According to PBEsol on HSE06 geometries, a nearest-neighbor Zr(Si)–C(O) pair in α-quartz silicon dioxide (P3_221, no. 154) (charge +1, spin 1/2, about C1 symmetry, nucleus: Si with 4 O at 1.59 to 1.65 Å, 2.73 Å from the atom with the most spin) (remark: a lower, rearranged state exists; the isotropic part lacks core polarization) has a ²⁹Si Fermi contact term of -3.61 MHz and an anisotropic ²⁹Si hyperfine constant b (A∥ = a + 2b) of -1.46 MHz.

At the r²SCAN ΔSCF on r²SCAN+rVV10 geometries level, a C atom (bonded to 3 H and N; one of 2 alike) of intact adsorbed SiMe3(NMe2) on clean In0.5Ga0.5As(110) surface (adsorbed at an areal density of 0.69/nm²) (remark: not checked against measurements; the alloy is an ordered stand-in) shows a C 1s core-electron binding energy (CEBE) relative to that of C with 3 H and one N as bonded neighbours in the free Me3SiNMe2 molecule of -0.61 eV, an initial-state shift ΔE_init(C 1s) relative to C bonded to 3 H and N in a free Me3SiNMe2 molecule of 1.24 eV and a final-state (relaxation) part of the C 1s binding-energy shift vs C bound to 3 H and one N in gaseous (dimethylamino)trimethylsilane of -1.85 eV.